First-principles data

Q: What does r²SCAN give for Cs3PmNb2O8 in P-3m1?
A: The electron effective mass in the ab plane is 0.75 m_e and the effective mass of electrons along the crystallographic c axis is 2.1 m_e.

Q: What does r2SCAN+rVV10 give for Li2In2Se3S in C2, no. 5?
A: The electron effective mass m_e* at 22° to [10−1] is 0.26 m_e, the effective electron mass in the b direction is 0.27 m_e and the electron effective mass m_e* at 23° to [101] is 0.30 m_e.

Task: estimate the r2SCAN+rVV10 result for In2Sn3Br8 in C2/m, no. 12.
Answer: electron effective mass m_e* at 23° to [101] 0.27 m_e, effective electron mass in the b direction 0.61 m_e and electron effective mass m_e* at 8° to [10−1] 0.81 m_e

Q: What does r2SCAN+U give for K3AgCo2F9 in C2/m, no. 12?
A: The effective electron mass in the b direction is 0.83 m_e, the electron m* at 2° relative to the a–b plane normal is 0.93 m_e and the electron effective mass along a direction 2° from [100] is 6.5 m_e.

Task: estimate the r2SCAN+U+rVV10 result for CsNiMnCl6 in C2, no. 5.
Answer: effective electron mass in the b direction 3.8 m_e and electron effective mass m_e* at 9° to [101] 11 m_e

Task: estimate the r2SCAN+U+rVV10 result for Cs2MnBr4Cl2 in I4/mmm.
Answer: electron effective mass in the ab plane 1.5 m_e and effective mass of electrons along the crystallographic c axis 1.3 m_e

Task: estimate the r2SCAN+rVV10 result for K2MgHfTe4 in P2/m.
Answer: effective electron mass in the b direction 0.16 m_e and conduction-band effective mass along the [101] axis 1.2 m_e

Task: estimate the r2SCAN+rVV10 result for PdSe2O5 in C2/c.
Answer: effective mass of electrons along the crystallographic c axis 1.5 m_e and effective electron mass in the b direction 1.6 m_e

Task: estimate the r²SCAN result for Bi2Cu2HfO4Se2 in I4/mmm, no. 139.
Answer: electron effective mass in the ab plane 0.18 m_e and effective mass of electrons along the crystallographic c axis 0.50 m_e

Q: What does r2SCAN+rVV10 give for RbK2Au3P2 in R-3m, no. 166?
A: The electron effective mass in the ab plane is 0.23 m_e and the effective mass of electrons along the crystallographic c axis is 0.82 m_e.

Q: What does r²SCAN give for Sr2NdCu2GaO7 in Ima2, no. 46?
A: The effective mass of electrons along the crystallographic c axis is 0.66 m_e, the effective electron mass in the b direction is 0.67 m_e and the electron effective mass along a is 38 m_e.

Q: What does r²SCAN give for EuLuF5 in C2/c, no. 15?
A: The effective electron mass in the b direction is 0.55 m_e, the electron effective mass perpendicular to the bc plane is 0.60 m_e and the effective mass of electrons along the crystallographic c axis is 0.62 m_e.

Q: What does r²SCAN give for CuAs2O6 in C2/c, no. 15?
A: The electron effective mass along a direction 10° from [100] is 3.0 m_e, the effective electron mass in the b direction is 3.8 m_e and the electron m* at 10° relative to the a–b plane normal is 17 m_e.

Task: estimate the r²SCAN result for Tl2NpO4 in I4/mmm, no. 139.
Answer: electron effective mass in the ab plane 1.4 m_e

Q: What does r²SCAN give for Tl4Sb2O5 in Cm, no. 8?
A: The effective electron mass in the b direction is 0.49 m_e, the electron effective mass m_e* at 19° to [10−1] is 0.76 m_e and the electron effective mass m_e* at 5° to [101] is 1.2 m_e.

Q: What does r2SCAN+U+rVV10 give for Na5CrBr8 in Cmmm, no. 65?
A: The electron effective mass along a is 6.5 m_e, the effective electron mass in the b direction is 13 m_e and the effective mass of electrons along the crystallographic c axis is 15 m_e.